First-principles data

amorphous Zr50Bi30Ti20 oxide; r2SCAN+rVV10 (remark: a learned potential made the glass); average Born effective charge of Bi 4.24 e; average Born effective charge of O -2.60 e; average Born effective charge of Ti 4.60 e; average Born effective charge of Zr 5.26 e
amorphous Si70B25Zr5 oxide; r2SCAN+rVV10 (remark: a learned potential made the glass); average Born effective charge of B 2.21 e; average Born effective charge of O -1.61 e; average Born effective charge of Si 3.26 e; average Born effective charge of Zr 4.16 e
a-Zr₂₁.₃Ti₁₂O₆₆.₇; r2SCAN+rVV10 (remark: a learned potential made the glass); average Born effective charge of O -2.62 e; average Born effective charge of Ti 4.99 e; average Born effective charge of Zr 5.37 e
a-In₁₅.₁Sn₁₅.₁Zn₈.₅O₆₁.₃; r2SCAN+rVV10 (remark: a learned potential made the glass); average Born effective charge of In 3.31 e; average Born effective charge of O -2.11 e; average Born effective charge of Sn 4.01 e; average Born effective charge of Zn 2.19 e
a-Si–La–O–N (27.5 at.% Si, 13.5 at.% La, 26.6 at.% O and 32.5 at.% N); r2SCAN+rVV10 (remark: a learned potential made the glass); average Born effective charge of La 4.05 e; average Born effective charge of N -2.55 e; average Born effective charge of O -2.23 e; average Born effective charge of Si 3.19 e
amorphous Si63Ca37 oxide; r2SCAN+rVV10 (remark: a learned potential made the glass); average Born effective charge of Ca 2.34 e; average Born effective charge of O -1.73 e; average Born effective charge of Si 3.10 e
a-Si–Ti–Al–O (24.5 at.% Si, 5.4 at.% Ti, 4.1 at.% Al and 66 at.% O); r2SCAN+rVV10 (remark: a learned potential made the glass); average Born effective charge of Al 2.75 e; average Born effective charge of O -1.73 e; average Born effective charge of Si 3.36 e; average Born effective charge of Ti 3.81 e
amorphous Zr36Ta30Ge22Te12 oxide; r2SCAN+rVV10 (remark: a learned potential made the glass); average Born effective charge of Ge 3.86 e; average Born effective charge of O -2.29 e; average Born effective charge of Ta 5.69 e; average Born effective charge of Te 4.18 e; average Born effective charge of Zr 5.20 e
a-Hf–Al–O (22.7 at.% Hf, 12.8 at.% Al and 64.5 at.% O); r2SCAN+rVV10 (remark: a learned potential made the glass); average Born effective charge of Al 3.00 e; average Born effective charge of Hf 4.83 e; average Born effective charge of O -2.29 e
a-Zn–In–Si–Mg–O (20.2 at.% Zn, 11.4 at.% In, 6.6 at.% Si, 5.7 at.% Mg and 56.1 at.% O); r2SCAN+rVV10 (remark: a learned potential made the glass); average Born effective charge of In 3.12 e; average Born effective charge of Mg 2.06 e; average Born effective charge of O -1.97 e; average Born effective charge of Si 3.19 e; average Born effective charge of Zn 2.07 e
a-Si–B–La–O (20.5 at.% Si, 8.3 at.% B, 7.2 at.% La and 64.1 at.% O); r2SCAN+rVV10 (remark: a learned potential made the glass); average Born effective charge of B 2.23 e; average Born effective charge of La 3.87 e; average Born effective charge of O -1.77 e; average Born effective charge of Si 3.27 e
amorphous As16Se48S26Te10; r2SCAN+rVV10 (remark: a learned potential made the glass); average Born effective charge of As 1.76 e; average Born effective charge of S -0.79 e; average Born effective charge of Se -0.33 e; average Born effective charge of Te 0.89 e
a-Si–Al–B–O–N (24.9 at.% Si, 11.1 at.% Al, 3.6 at.% B, 38.1 at.% O and 22.4 at.% N); r2SCAN+rVV10 (remark: a learned potential made the glass); average Born effective charge of Al 2.78 e; average Born effective charge of B 1.98 e; average Born effective charge of N -2.13 e; average Born effective charge of O -1.83 e; average Born effective charge of Si 3.21 e
a-Si–Zr–B–O (19.3 at.% Si, 7.9 at.% Zr, 7.3 at.% B and 65.5 at.% O); r2SCAN+rVV10 (remark: a learned potential made the glass); average Born effective charge of B 2.30 e; average Born effective charge of O -1.80 e; average Born effective charge of Si 3.41 e; average Born effective charge of Zr 4.39 e
a-Al–Sr–La–O–N (34 at.% Al, 6.8 at.% Sr, 4.5 at.% La, 35 at.% O and 19.7 at.% N); r2SCAN+rVV10 (remark: a learned potential made the glass); average Born effective charge of Al 2.53 e; average Born effective charge of La 3.87 e; average Born effective charge of N -2.39 e; average Born effective charge of O -2.10 e; average Born effective charge of Sr 2.51 e
a-Si–Mg–O–N (33.9 at.% Si, 6.5 at.% Mg, 30.4 at.% O and 29.2 at.% N); r2SCAN+rVV10 (remark: a learned potential made the glass); average Born effective charge of Mg 2.12 e; average Born effective charge of N -2.20 e; average Born effective charge of O -1.87 e; average Born effective charge of Si 3.16 e
a-Hf–Ta–O (16 at.% Hf, 14.8 at.% Ta and 69.1 at.% O); r2SCAN+rVV10 (remark: a learned potential made the glass); average Born effective charge of Hf 5.19 e; average Born effective charge of O -2.51 e; average Born effective charge of Ta 6.12 e
a-SnGeSe (atomic ratio Sn:Ge:Se = 5:26:69); r2SCAN+rVV10 (remark: a learned potential made the glass); average Born effective charge of Ge 2.42 e; average Born effective charge of Se -1.11 e; average Born effective charge of Sn 2.75 e
a-Si–B–P–O (19.2 at.% Si, 8.4 at.% B, 6.1 at.% P and 66.3 at.% O); r2SCAN+rVV10 (remark: a learned potential made the glass); average Born effective charge of B 2.35 e; average Born effective charge of O -1.56 e; average Born effective charge of P 3.43 e; average Born effective charge of Si 3.30 e
a-PSeS (atomic ratio P:Se:S = 13:24:63); r2SCAN+rVV10 (remark: a learned potential made the glass); average Born effective charge of P 2.09 e; average Born effective charge of S -0.43 e; average Born effective charge of Se 0.04 e
amorphous Zr36Hf26Al23Y15 oxide; r2SCAN+rVV10 (remark: a learned potential made the glass); average Born effective charge of Al 2.94 e; average Born effective charge of Hf 4.90 e; average Born effective charge of O -2.38 e; average Born effective charge of Y 3.88 e; average Born effective charge of Zr 4.89 e
amorphous Zr51La26Ti12Si11 oxide; r2SCAN+rVV10 (remark: a learned potential made the glass); average Born effective charge of La 4.26 e; average Born effective charge of O -2.46 e; average Born effective charge of Si 3.47 e; average Born effective charge of Ti 4.39 e; average Born effective charge of Zr 4.99 e
a-Si₂₅Ti₈.₃O₆₆.₇; r2SCAN+rVV10 (remark: a learned potential made the glass); average Born effective charge of O -1.78 e; average Born effective charge of Si 3.45 e; average Born effective charge of Ti 3.89 e
amorphous Ga50Ge30W20 oxide; r2SCAN+rVV10 (remark: a learned potential made the glass); average Born effective charge of Ga 3.13 e; average Born effective charge of Ge 3.38 e; average Born effective charge of O -1.83 e; average Born effective charge of W 4.88 e
amorphous Si68Y24Sr8 oxide; r2SCAN+rVV10 (remark: a learned potential made the glass); average Born effective charge of O -1.80 e; average Born effective charge of Si 3.23 e; average Born effective charge of Sr 2.46 e; average Born effective charge of Y 3.59 e
a-Zr–Hf–Ta–O (15.7 at.% Zr, 9 at.% Hf, 7.4 at.% Ta and 67.9 at.% O); r2SCAN+rVV10 (remark: a learned potential made the glass); average Born effective charge of Hf 5.14 e; average Born effective charge of O -2.54 e; average Born effective charge of Ta 5.88 e; average Born effective charge of Zr 5.19 e
a-Zr₁₉.₇Si₁₃.₇O₆₆.₇; r2SCAN+rVV10 (remark: a learned potential made the glass); average Born effective charge of O -2.18 e; average Born effective charge of Si 3.55 e; average Born effective charge of Zr 4.88 e
a-Nb–Ti–O (15.4 at.% Nb, 15.4 at.% Ti and 69.2 at.% O); r2SCAN+rVV10 (remark: a learned potential made the glass); average Born effective charge of Nb 6.38 e; average Born effective charge of O -2.63 e; average Born effective charge of Ti 5.37 e
a-Al–La–Hf–Zr–O (14.3 at.% Al, 11.7 at.% La, 9 at.% Hf, 2.6 at.% Zr and 62.3 at.% O); r2SCAN+rVV10 (remark: a learned potential made the glass); average Born effective charge of Al 2.83 e; average Born effective charge of Hf 4.73 e; average Born effective charge of La 4.12 e; average Born effective charge of O -2.31 e; average Born effective charge of Zr 4.81 e
a-Sn–Al–Ga–O (18.5 at.% Sn, 10.9 at.% Al, 6.9 at.% Ga and 63.7 at.% O); r2SCAN+rVV10 (remark: a learned potential made the glass); average Born effective charge of Al 2.97 e; average Born effective charge of Ga 3.02 e; average Born effective charge of O -2.01 e; average Born effective charge of Sn 4.02 e
a-Hf₃₁Si₂.₃O₆₆.₇; r2SCAN+rVV10 (remark: a learned potential made the glass); average Born effective charge of Hf 4.96 e; average Born effective charge of O -2.43 e; average Born effective charge of Si 3.66 e
a-GeTeSe (atomic ratio Ge:Te:Se = 49:11:40); r2SCAN+rVV10 (remark: a learned potential made the glass); average Born effective charge of Ge 2.17 e; average Born effective charge of Se -2.14 e; average Born effective charge of Te -1.87 e